Simulation summary

Crystal  Symmetry  Theory  D(EF) [per eV per atom]
hexagonal ScIr6Si4  P-6m2  r2SCAN meta-GGA  0.27
orthorhombic Ca3Ni4Si4  Immm  r2SCAN meta-GGA  0.46